Simulation summary

Q: What does r2SCAN give for the neutral point defect Cu_i in ordered Ga0.2Al0.8P (Cm) (30 atoms per supercell) (remark: doubtful)?
A: The net spin magnetization integrated over the cell is 0.269 μ_B and the largest atomic spin magnetic moment is 0.028 μ_B.

Task: estimate the HSE06 result for the point defect Se_Br in vacancy-ordered double perovskite Br6K2Pt (1 out of 24).
Answer: net spin magnetization integrated over the cell 3 μ_B and largest atomic spin magnetic moment 0.964 μ_B

Task: estimate the PBE result for the point defect In_Ge in a sheet of ordered Sn0.5Ge0.5Se2 (16.7% In substitution) (remark: doubtful: the moment doesn't fit the electron count, so bands are partly filled on this k-mesh).
Answer: net spin magnetization integrated over the cell 0.834 μ_B and largest atomic spin magnetic moment 0.031 μ_B

Q: What does PBEsol give for the point defect Cu_Ru in CoRu (P4/mmm) (1 out of 16) (remark: doubtful)?
A: The net spin magnetization integrated over the cell is 1.5 μ_B.

Q: What does PBE+D3(BJ) give for the point defect Bi_S (site 2 of 3) in ordered W0.5Mo0.5S1.5Se0.5 (P3m1) (8.33% Bi substitution) (remark: doubtful: the moment doesn't fit the electron count, so bands are partly filled on this k-mesh)?
A: The net spin magnetization integrated over the cell is 0.752 μ_B and the largest atomic spin magnetic moment is 0.116 μ_B.

Task: estimate the PBE result for a neutral Ta vacancy (site 1 of 2) in LaYTa2O8 (P2) (24-atom cell) (remark: doubtful).
Answer: net spin magnetization integrated over the cell 3.021 μ_B and largest atomic spin magnetic moment 0.912 μ_B

Task: estimate the PBE result for N substituting for O in WO3 (Pm-3m) (1 in 24).
Answer: net spin magnetization integrated over the cell 1.034 μ_B and largest atomic spin magnetic moment 0.265 μ_B

Task: estimate the PBE+D4 result for the point defect N_O in OZn (1 out of 18).
Answer: net spin magnetization integrated over the cell 0.989 μ_B and largest atomic spin magnetic moment 0.266 μ_B

Task: estimate the r2SCAN result for the point defect N_O (site 3 of 5) in coesite (O2Si) (C2/c) (1 out of 16).
Answer: net spin magnetization integrated over the cell 1 μ_B

Q: What does r2SCAN give for the point defect Ta_Zr in ordered BaZr0.5Ti0.5O3 (Fm-3m) (1 out of 4) (remark: doubtful)?
A: The net spin magnetization integrated over the cell is 0.332 μ_B and the largest atomic spin magnetic moment is 0.121 μ_B.

Task: estimate the PBE result for the neutral point defect V_P (next to 3 Al and 1 Ga) in ordered Al0.875Ga0.125P0.5As0.5 (Pmm2) (32 atoms per supercell) (remark: doubtful: the moment doesn't fit the electron count, so bands are partly filled on this k-mesh).
Answer: net spin magnetization integrated over the cell 0.770 μ_B and largest atomic spin magnetic moment 0.126 μ_B

Task: estimate the PBEsol result for the neutral point defect V_Zn in ordered Mg0.75Zn0.25Se (R-3m) (32 atoms per supercell) (remark: doubtful).
Answer: net spin magnetization integrated over the cell 0.211 μ_B and largest atomic spin magnetic moment 0.020 μ_B

Q: What does PBEsol give for the point defect Pb_In in ordered In0.5Al0.5P (P3m1) (11.1% Pb substitution) (remark: doubtful)?
A: The net spin magnetization integrated over the cell is 0.498 μ_B and the largest atomic spin magnetic moment is 0.053 μ_B.

Task: estimate the rVV10 result for Pb substituting for In in InF3 (R-3c) (1 in 8).
Answer: net spin magnetization integrated over the cell 1 μ_B and largest atomic spin magnetic moment 0.305 μ_B

Task: estimate the LDA result for the point defect Cl_Se in ordered InSe0.5S0.5 (P-6m2) (1 out of 8) (remark: doubtful: the moment doesn't fit the electron count, so bands are partly filled on this k-mesh).
Answer: net spin magnetization integrated over the cell 0.556 μ_B and largest atomic spin magnetic moment 0.105 μ_B

Q: What does mBJ give for the point defect Hg_Li (site 2 of 2) in AgCl5Li4 (R-3m) (1 out of 12)?
A: The net spin magnetization integrated over the cell is 1 μ_B and the largest atomic spin magnetic moment is 0.419 μ_B.

Q: What does PBE give for the point defect Ru_Co (site 2 of 2) in C14 Co2Ta (P6_3/mmc) (1 out of 24) (remark: doubtful)?
A: The net spin magnetization integrated over the cell is 5.434 μ_B.

Task: estimate the PBEsol result for the neutral point defect Ca_Fe in CaFeO7P2 (P-1) (44 atoms per supercell).
Answer: net spin magnetization integrated over the cell 12 μ_B and largest atomic spin magnetic moment 3.351 μ_B

Task: estimate the PBEsol result for the point defect Cu_Mg (site 2 of 2) in kotoite (B2Mg3O6) (1 out of 12).
Answer: net spin magnetization integrated over the cell 1 μ_B and largest atomic spin magnetic moment 0.577 μ_B

Task: estimate the LDA result for the neutral point defect V_Zn (site 3 of 4) in ordered Mg0.2Zn0.8O (Cm) (30 atoms per supercell) (remark: doubtful: the moment doesn't fit the electron count, so bands are partly filled on this k-mesh).
Answer: net spin magnetization integrated over the cell 1.845 μ_B and largest atomic spin magnetic moment 0.210 μ_B

Task: estimate the rev-vdW-DF2 result for a neutral W vacancy in WMoSTe3 (P-3m1) (36-atom cell) (remark: doubtful).
Answer: net spin magnetization integrated over the cell 0.003 μ_B

Task: estimate the r2SCAN result for the neutral point defect V_Si in ordered Sn0.5Si0.5O2 (Cmmm) (biaxial ε∥ = +2% on (001) ≡ {001}_tet, 24 atoms/cell).
Answer: net spin magnetization integrated over the cell 4 μ_B and largest atomic spin magnetic moment 0.565 μ_B

Task: estimate the PBE+D3(BJ) result for the point defect In_Mo in ordered W0.5Mo0.5Se2 (P-3m1) (1 out of 6) (remark: doubtful: the moment doesn't fit the electron count, so bands are partly filled on this k-mesh).
Answer: net spin magnetization integrated over the cell 0.745 μ_B and largest atomic spin magnetic moment 0.203 μ_B

Q: What does PBE give for the point defect Sc_Ca in CaClF (P6_3/mmc) (1 out of 8)?
A: The net spin magnetization integrated over the cell is 1 μ_B and the largest atomic spin magnetic moment is 0.509 μ_B.